Simulation summary

r2SCAN+rVV10 run on shorted MIM structure with cobalt-terminated CoAl(001) plates and a (001)-oriented P4mm PbZr₀.₅Ti₀.₅O₃ insulator, 16 cation planes thick, ending in (Zr,Ti)O2 below and PbO above, ordered alloy, CsCl-type CoAl strained to fit the film, abrupt single-domain model, polarized away from the top interface, at the interface that the polarization points toward (remark: not checked against measurements) finished: areal density of contacts from the film's Zr to the electrode's Co = 12.6 per nm², shortest length of contacts from the film's Zr to the electrode's Co = 2.64 Å, mean length of contacts from the film's Zr to the electrode's Co = 2.65 Å, areal density of contacts from the film's Zr to the electrode's Al = 3.1 per nm², shortest length of contacts from the film's Zr to the electrode's Al = 3.01 Å, mean length of contacts from the film's Zr to the electrode's Al = 3.01 Å